DFT results

compound, symmetry, case, method, work function [eV]
Fe₇Ni₂, #164, (01-13) surface plane, DFT (r2SCAN), 4.84
Ir₃Ti₄W, #139, (114) surface plane, DFT (r2SCAN), 4.62